r2SCAN+rVV10 gives Sn4OS3 (Pmn21, orthorhombic) an electron mass (along b) of 0.24 m_e, an electron mass (along a) of 1.1 m_e and an electron mass (along c) of 3.0 m_e.